Ni3Te5 [P6_3/mmc, hexagonal] was studied in r2SCAN+rVV10, where its density ρ equals 7.84 g/cm^3, its cohesion energy equals 3.63 eV/atom and its N(E_F) equals 0.468 per eV per atom.
Ga2GeO5 [Pnnm, orthorhombic] was studied in r2SCAN+U, where its volume equals 12.3 Å3/atom.